the reactant complex (RC) of the protolysis Mo(CH3O)2Cl3(g) + CH3OH(g) → Mo(CH3O)3Cl2(g) + HCl(g) (multiplicity = 2) was studied in r2SCAN-D4//ωB97X-D3(BJ) (remark: not checked against measurements), where its H_rel (298 K, separated reactants as zero) equals -86.8 kJ/mol.